Simulation summary

[PBEsol ΔSCF on r2SCAN geometries] TiN(001)/a-HfO2/TiN(001) MIM structure, Hf atom (bonded to 1 H at 1.99 Å, 5 O at 2.07 to 2.31 Å and 1 N at 2.34 Å; bonded to the added H; 2.4 Å into the amorphous HfO2 from the electrode's outer plane) at interstitial H (1.6 Å into the amorphous HfO2 from the electrode's outer plane) in a stack (remark: atoms' shifts narrowly missed their lab check; one small model of the interface; the stack has a lower, rebuilt form; includes a wider rearrangement of the stack; atoms move off their sites; a final state screened by an electron from the metal, up to 1 eV under the poorly screened one; the oxide's binding energies are probably too high): Hf 4f binding energy relative to gas-phase HfF4 (solid referenced to the Fermi level, gas to the vacuum level) = -8.37 eV
[r2SCAN ΔSCF] TiN(111)/Hf0.5Zr0.5O2 (orthorhombic)/TiN(111) + 5.6 O/nm², Hf atom (bonded to 6 O at 2.00 to 2.28 Å; 2.1 Å from the defect's centre; 2.8 Å into the orthorhombic Hf0.5Zr0.5O2 from the electrode's outer plane that the polarization points towards) at an O vacancy (3.9 Å into the orthorhombic Hf0.5Zr0.5O2 from the electrode's outer plane that the polarization points towards) in a stack (remark: atoms' shifts narrowly missed their lab check; one small model of the interface; the oxide has a head-to-head domain wall; a final state screened by an electron from the metal, up to 1 eV under the poorly screened one; the oxide's binding energies are probably too high): Hf 4f binding energy relative to gas-phase HfF4 (solid referenced to the Fermi level, gas to the vacuum level) = -8.79 eV